r²SCAN+U predicts that tetragonal CsTiO$_2$ (I$\bar{4}$2d) has a shear modulus G of 27 GPa and a modulus of elasticity of 70 GPa.